Calculated properties

When Si on As's site in InAl3As4 (space group P-43m) (an ordered alloy) is calculated with DD-RSH-CAM, the shortest Si–Al separation, defect charge 0 is 2.44 Å and the off-center displacement of Si (charge state 0) is 0.09 Å.